Simulation summary

formula; space group; case; method; remark; result
underdense amorphous InGaZnO4 of density 4.75 g/cm³; -; "O atom (bonded to 2 In and 1 Zn; 3.26 Å from the defect) at an O vacancy (charge 0; the missing O was bonded to 3 In; nearest metals In at 1.9 Å, In at 2.1 Å, In at 2.4 Å, Ga at 3.3 Å and Ga at 3.6 Å)"; DFT-r2SCAN; "not checked against measurements; a learned potential made the glass; with the core hole its sign may differ"; "initial-state O 1s binding-energy shift (relative to its element's mean in the defect-free film) 0.22 eV; initial-state O 1s binding-energy shift (relative to the same atom without the defect) 0.41 eV"
amorphous SiO2 with 4.1 OH per 100 Å² of surface; -; "reaction O-H* + RuO4 → O-RuO3(OH)* at a full inhibitor layer of 2,2,6,6-tetramethyl-3,5-heptanedione (enol) (bound by Hthd + OH* → C11H19O2* + H2O; 1.4 per nm²), less one molecule per cell,, 1.45 nm² surface unit cell, gas-phase pressure of 10 Pa"; transition-state theory on HSE06-D3(BJ)//r2SCAN+rVV10; "not checked against measurements; its electronic state is in doubt; one patch of a glass that a learned potential made; the product can fall back, so it assumes a further step that takes 1 s; the slab has a lower form; with estimated vibrations"; "log10 of the net rate per site in s⁻¹, ignoring competing reactions (150 °C) -21.4; log10 of the net rate per site in s⁻¹, ignoring competing reactions (250 °C) -19.6; log10 of the net rate per site in s⁻¹, ignoring competing reactions (350 °C) -18.4"
sinoite (disilicon dinitride oxide); -; C at the N position (C_N), minimum-energy configuration at every charge state; DD-r2SCAN; not checked against measurements; "relaxation volume (charge +1, Fermi level at the valence band top) 2.4 Å³; relaxation volume (charge +1, Fermi level at the conduction band bottom) 12.5 Å³; slope of the formation energy with tensile biaxial strain in the (001) plane (charge +1, Fermi level at the valence band top) 7 meV/%; slope of the formation energy with tensile strain under uniaxial stress along [100] (charge +1, Fermi level at the valence band top) 19 meV/%"
amorphous HfO2 with 6.7 OH per 100 Å² of surface; -; "reaction C5H13O2Si* + H* → C3H8 + C2H6O2Si* at a full inhibitor layer of trimethoxy(propyl)silane (bound by Si(nPr)(OMe)3 + H* → SiC5H13O2* + CH4O; 2.5 per nm²), simulation cell cross-section 1.19 nm²"; transition-state theory on optB88-vdW//r2SCAN+rVV10; "r2SCAN+rVV10 missed its lab check on layers' densities and losses; one patch of a glass that a learned potential made; with estimated vibrations"; log10 of the rate constant of the forward reaction in s⁻¹ (250 °C) -5.9
clean tungsten (110) surface; -; "reaction [C2H3O2]* + Mo(C6H6)2 → [C2H3O2]Mo(C6H6)* + C6H6 at a full inhibitor layer of acetic acid (bound by AcOH → C2H3O2* + ½ H2; 7.4 per nm²), less one molecule per cell,, 1.48 nm² surface unit cell, gas-phase pressure of 10 Pa"; transition-state theory on rev-vdW-DF2//r2SCAN+rVV10; "not checked against measurements; a lower path may exist; a structure isn't fully relaxed; from a constrained structure, not a true saddle; the top may be a constrained point on the way into the layer; the true top may be higher; with estimated vibrations"; log10 of the reaction probability per collision (250 °C) -31.3
bare Mo(110); -; "reaction EtOH → C2H5O* + H* (by C-H scission; EtOH = ethanol), 1.12 nm² cell, gas at 10 Pa"; transition-state theory on r2SCAN+rVV10; "this method missed its lab check on sticking probabilities; assumes that the H is carried off; with estimated vibrations"; "log10 of the net rate per site in s⁻¹, ignoring competing reactions (150 °C) 4.6; log10 of the net rate per site in s⁻¹, ignoring competing reactions (250 °C) 4.4; log10 of the net rate per site in s⁻¹, ignoring competing reactions (350 °C) 4.2; log10 of the net rate per site in s⁻¹, ignoring competing reactions (450 °C) 3.9"
reaction Ru(EtCp)2* → Ru(EtCp)* + (EtCp)* on Ru(10-15); -; -; r2SCAN+rVV10//rev-vdW-DF2; the same calculation in rev-vdW-DF2 missed its lab check; "activation barrier from the adsorbed reactant 0.08 eV; energy of the transition state relative to the gas-phase reactant -3.56 eV"
clean Si(001)-2×1; -; "band of the Si-Sn stretch of SnH3 bonded to Si (mixed with the motion of the slab's own bonds; one mode per cell) at the reacting site after the step SnH4(g) → SnH3* + H* (at the two atoms of one dimer (bare Si and bare Si)), 2.4 nm² cell"; rev-vdW-DF2; "not checked against measurements; the product may have lower forms; less sure, as it couples to atoms that were held"; infrared intensity (per cell, field normal to the surface) 0.3 km/mol
gas-phase reaction La(acnac)3 → La(acnac)2 + acnac; -; acnac: 4-methylamino-3-penten-2-onato; ωB97M(2)//PBE0-D3(BJ); "not checked against measurements; the functionals disagree widely"; bond dissociation enthalpy at 298 K 489.8 kJ/mol
SiH4 on Si-terminated tetragonal MoSi2(112) with 7.3 preadsorbed O atoms per nm²; -; cell cross-section 1.24 nm^2; rev-vdW-DF2; "this method missed its lab check on clean surfaces; the surface itself rearranges; the layer rearranges into a lower form than its reference; the layer has a lower arrangement that the search missed; may include a further rebuilding of the surface"; "adsorption energy (negative if bound) -0.30 eV; change in adsorption energy from the clean surface (positive if weaker) -0.08 eV"
an extra Mg atom in organosilicate glass (SiCOH) with two methyl groups to three Si; -; charge +2, mean over cells; DFT-r2SCAN; the glass is a bond-switching model; "Bader charge of Mg (at the start of migration) 1.78 e; net spin moment (at the start of migration) 0 μB; distance from Mg to its nearest atom (at the start of migration) 2.04 Å; strain energy of the glass (at the start of migration) 2.10 eV"
Mg-Hf codoped zincblende AlN with 4.17% and 4.17% of the cations replaced, respectively; -; zero stress, one Al44Mg2Hf2N48 special quasirandom structure (SQS); DFT (LDA); not checked against measurements; energy relative to the wurtzite phase 62.2 meV per formula unit
fully oxygen-covered TiN(111), with the O adatoms extending the N sublattice and a third of them carrying H; -; "O atom (in C4H8O; bonded to C, and to 3 Ti of the surface) of reacted butanal (turned into C4H9O2 (with OH from the slab, on Ti)), adsorbed at an areal density of 1.08/nm²"; PBEsol ΔSCF on r2SCAN+rVV10 geometries; "not checked against measurements; an idealized termination; other products may be lower"; core-level O 1s binding-energy shift (relative to O bonded to C in gaseous butanal, after adding the adsorbate-free surface's work function) -2.99 eV
aluminum nitride; #216; 1/6[11-2](111) slip, glide-set slip; PBEsol on r2SCAN geometries; not checked against measurements; "unstable stacking fault energy (relaxed only along the normal) 2172 mJ/m²; fault energy after the whole slip (relaxed only along the normal) -153 mJ/m²"
the second intermediate in the aqueous cleavage of the Si-N bond of Si(NH2)2(OH)-NHSiH3 (a cluster model of silicon nitride) by H2PO4⁻; -; "3 further explicit waters, etchant at 1 mol/L, associative path; at this point: adduct"; B3LYP-D4/C-PCM; -; Si-N distance (bond to the leaving group) 2.006 Å
hexagonal gallium nitride; -; Ga vacancy neighboring Ge at the Ga position (V_Ga–Ge_Ga), charge -1, spin 1/2, about Cs symmetry, nucleus: N with 4 Ga at 1.94 to 1.98 Å, 2.97 Å from the atom with the most spin, mean of 2 alike; DFT-HSE06; -; "principal ¹⁴N hyperfine value (smallest in size) 2.70 MHz; principal ¹⁴N hyperfine value (middle in size) 2.73 MHz; principal ¹⁴N hyperfine value (largest in size) 8.92 MHz; core-polarization part of the isotropic ¹⁴N hyperfine coupling -1.92 MHz"